Simulation summary

the gas-phase dissociative electron attachment e⁻ + InPhCl2 → InCl2 + Ph⁻ was studied in CCSD(T)//ωB97X-D3(BJ) (remark: not checked against measurements), where its 0 K thermochemical limit for the reaction equals 2.07 eV. Within CCSD(T)//ωB97X-D3(BJ), the gas-phase ion-pair formation e⁻ + ScCl2(OSiMe3) → ScCl2⁺ + OSiMe3⁻ + e⁻ (remark: not checked against measurements) is found to have a 0 K thermochemical limit for the reaction of 10.18 eV. the gas-phase dissociative electron attachment e⁻ + Nb(O)HEt2 → Nb(O)HEt⁻ (rearranged) + C2H5 was studied in r2SCAN-D4//ωB97X-D3(BJ) (remark: not checked against measurements), where its 0 K thermochemical limit for the reaction equals 1.72 eV. the gas-phase dissociative ionization e⁻ + As(NMe2)3 → As(NMe2)2 + NMe2⁺ (rearranged) + 2 e⁻ was studied in r2SCAN-D4//ωB97X-D3(BJ) (remark: not checked against measurements), where its 0 K thermochemical limit for the reaction equals 8.14 eV. Within CCSD(T)//ωB97X-D3(BJ), the gas-phase ion-pair formation e⁻ + Ge(OH)(Me-amd) → Ge(OH)⁺ + Me-amd⁻ + e⁻ (Me-amd: N,N'-dimethylacetamidinato) (remark: not checked against measurements) is found to have a 0 K thermochemical limit for the reaction of 8.84 eV. Within CCSD(T)//ωB97X-D3(BJ), dissociative ionization of gaseous W(CO)4 to W(CO)3⁺ + CO + 2e⁻ by electron impact (remark: not checked against measurements) is found to have a 0 K thermochemical limit for the reaction of 9.87 eV. the gas-phase ion-pair formation e⁻ + NbF5(SMe2) → NbF5⁻ + Me2S⁺ + e⁻ was studied in r2SCAN-D4//ωB97X-D3(BJ) (remark: not checked against measurements), where its 0 K thermochemical limit for the reaction equals 7.75 eV. Within PBE0-D3(BJ)//ωB97X-D3(BJ), the gas-phase dissociative electron attachment e⁻ + Ti(NCO)(NMe2)3 → Ti(NMe2)3⁻ + NCO (remark: not checked against measurements; a ground state's spin is unsure) is found to have a 0 K thermochemical limit for the reaction of 4.82 eV. allyl anion formation by dissociative electron capture on gas-phase Ir(allyl)(CO)2, with neutral Ir(CO)2 was studied in CCSD(T)//ωB97X-D3(BJ) (remark: not checked against measurements), where its 0 K thermochemical limit for the reaction equals 3.05 eV. the gas-phase DI channel e⁻ + CrOF4 → 2e⁻ + CrF4⁺ + O was studied in CCSD(T)//ωB97X-D3(BJ) (remark: not checked against measurements; some of this molecule's thresholds have a large triples correction), where its 0 K thermochemical limit for the reaction equals 14.03 eV. Within PBE0-D3(BJ)//ωB97X-D3(BJ), the gas-phase dissociative ionization e⁻ + Pt(CO)3(NMe3) → Pt(CO)2(NMe3) + CO⁺ + 2 e⁻ (remark: not checked against measurements) is found to have a 0 K thermochemical limit for the reaction of 14.85 eV. the formation of the NH3⁺/NbCl5⁻ ion pair in electron collisions with free NbCl5(NH3) molecules was studied in CCSD(T)//ωB97X-D3(BJ) (remark: not checked against measurements), where its 0 K thermochemical limit for the reaction equals 8.02 eV. the gas-phase dissociative electron attachment e⁻ + Sb(SiMe3)Cl2 → Sb(SiMe3)Cl + Cl⁻ was studied in B2GP-PLYP-D3(BJ)//ωB97X-D3(BJ) (remark: not checked against measurements), where its 0 K thermochemical limit for the reaction equals -0.19 eV. the gas-phase dissociative ionization e⁻ + V(OH)(OEt)3 → V(OH)(OEt)2⁺ + OEt + 2 e⁻ was studied in B2GP-PLYP-D3(BJ)//ωB97X-D3(BJ) (remark: not checked against measurements; a structure keeps a stray imaginary mode), where its 0 K thermochemical limit for the reaction equals 10.11 eV. Within ωB97M-V//ωB97X-D3(BJ), the gas-phase ion-pair formation e⁻ + Nb(iPr)Cl4 → NbCl4⁻ + iPr⁺ + e⁻ (remark: not checked against measurements; far from the other functionals) is found to have a 0 K thermochemical limit for the reaction of 5.88 eV. the gas-phase dissociative electron attachment e⁻ + LaCl2(OiPr) → LaCl(OiPr)⁻ + Cl was studied in CCSD(T)//ωB97X-D3(BJ) (remark: not checked against measurements), where its 0 K thermochemical limit for the reaction equals 4.14 eV.